Simulation summary

crystal  method  remark  hole barrier [eV]
GaN channel with an a-Hf2Nb2O9 dielectric  r2SCAN with hybrid band edges  a learned potential made the glass  1.196
BiOCl monolayer in contact with NbS2  r2SCAN+rVV10 with HSE06 band edges  this method failed a lab check: a barrier's change between two contacts, against spectra  1.97
amorphous Al1O1.29N0.14 on GaN  r2SCAN with hybrid band edges  a learned potential made the glass  1.025
crystalline ZrAlC2 gate on a-Al2O3, interfacial oxygen 7 nm⁻²  r2SCAN with HSE06 band edges  a learned potential made the glass; doubtful  3.482
Al3Ti gate on a-SiO2  r2SCAN with HSE06 band edges  a learned potential made the glass; doubtful  5.364
film of hexagonal Tm(0001) on orthorhombic PdSe2(001)  r2SCAN+rVV10 with HSE06 band edges  this method failed a lab check: a barrier's change between two metals on one substrate; 4f levels left out  0.50
crystalline Ag3Os gate on a-ZrO2, interfacial oxygen 2 nm⁻²  r2SCAN with HSE06 band edges  a learned potential made the glass; doubtful  3.074
Pd gate on a-ZrO2  r2SCAN with HSE06 band edges  a learned potential made the glass; doubtful  2.945
largely disordered AlTl gate on a-ZrO2, interfacial oxygen 4.5 nm⁻²  r2SCAN with HSE06 band edges  a learned potential made the glass; doubtful  4.215
Al3Zr on amorphous HfSiO4  r2SCAN with HSE06 band edges  a learned potential made the glass; doubtful  4.937
In3Au on amorphous ZrO2  r2SCAN with HSE06 band edges  a learned potential made the glass; doubtful  3.925
GaN channel with an a-Al0.8Ga0.2O1.5 dielectric  r2SCAN with hybrid band edges  a learned potential made the glass  1.324
PbI2 monolayer in contact with Rh(100)  r2SCAN+rVV10 with HSE06 band edges  the sheet didn't stay whole; this method failed a lab check: a barrier's change between two contacts, against spectra  1.294
crystalline W3Ti gate on a-ZrO2, interfacial oxygen 2 nm⁻²  r2SCAN with HSE06 band edges  a learned potential made the glass; doubtful  3.97
GaN channel with an a-Mg0.6Sr0.4O0.61N0.26 dielectric  r2SCAN with hybrid band edges  a learned potential made the glass  -0.791
largely disordered Al3Cu on amorphous ZrO2 with 2 O/nm² between them  r2SCAN with HSE06 band edges  a learned potential made the glass; doubtful  4.321
amorphous Mg0.6Si0.4O1.02N0.25 on 4H-SiC  r2SCAN with hybrid band edges  a learned potential made the glass  1.325
largely disordered MoTl gate on a-HfO2, interfacial oxygen 4.5 nm⁻²  r2SCAN with HSE06 band edges  a learned potential made the glass; doubtful  3.404
crystalline Ir gate on a-HfSiO4, interfacial oxygen 2 nm⁻²  r2SCAN with HSE06 band edges  a learned potential made the glass; doubtful  3.143
Bi3Hf gate on a-SiO2  r2SCAN with HSE06 band edges  a learned potential made the glass; doubtful  5.098
GaN channel with an a-Sc0.7La0.3O1.5 dielectric  r2SCAN with hybrid band edges  a learned potential made the glass  0.877
GaN channel with an a-Be0.7Y0.3O1.15 dielectric  r2SCAN with hybrid band edges  a learned potential made the glass  1.557
NiTa gate on a-ZrO2  r2SCAN with HSE06 band edges  a learned potential made the glass; doubtful  3.932
4H-SiC channel with an a-Y2Zn2O5 dielectric  r2SCAN with hybrid band edges  a learned potential made the glass  2.423
crystalline Nb3Ir gate on a-Al2O3, interfacial oxygen 4.5 nm⁻²  r2SCAN with HSE06 band edges  a learned potential made the glass; doubtful  4.109
crystalline TiC gate on a-ZrO2  r2SCAN with HSE06 band edges  a learned potential made the glass; doubtful  3.127
crystalline Al3Re on amorphous HfO2 with 2 O/nm² between them  r2SCAN with HSE06 band edges  a learned potential made the glass; doubtful  4.257
largely disordered Zn3Mo on amorphous HfO2 with 7 O/nm² between them  r2SCAN with HSE06 band edges  a learned potential made the glass; doubtful  3.366
largely disordered Ba3Mo gate on a-Al2O3, interfacial oxygen 7 nm⁻²  r2SCAN with HSE06 band edges  a learned potential made the glass; doubtful  5.43
NbRu on amorphous HfO2  r2SCAN with HSE06 band edges  a learned potential made the glass; doubtful  3.963
Bi2Se3 monolayer in contact with TaC(100)  r2SCAN+rVV10 with HSE06 band edges  the sheet didn't stay whole; this method failed a lab check: a barrier's change between two contacts, against spectra  1.853
GaN channel with an a-Be0.5Lu0.5O1.07N0.12 dielectric  r2SCAN with hybrid band edges  a learned potential made the glass  0.407